First-principles data

| Formula | Space group | measured | Theory | Lattice constant a [Å] | Density [g/cm³] | Mean distance to the nearest neighbour [Å] | Shortest distance between two atoms [Å] |
|---|---|---|---|---|---|---|---|
| intermetallic CeHg | Pm-3m | a = 3.816 Å (CsCl type) | DFT (PBEsol) | 3.748 | 10.74 | 3.246 | 3.246 |